Computed values

According to hybrid DFT (HSE06), potassium lead hexanitronickelate(II) (Fm$\bar{3}$) has a calculated VBM–CBM gap of 3.24 eV.
According to hybrid DFT (HSE06), InPuVCl$_6$ (P$\bar{3}$1c) has a calculated VBM–CBM gap of 2.65 eV.
At the hybrid DFT (HSE06) level, silver phosphate (I$\bar{4}$2m) shows a calculated VBM–CBM gap of 1.67 eV.
According to DFT (r2SCAN), RaTcF6 (R-3m, rhombohedral) has a calculated VBM–CBM gap of 2.68 eV.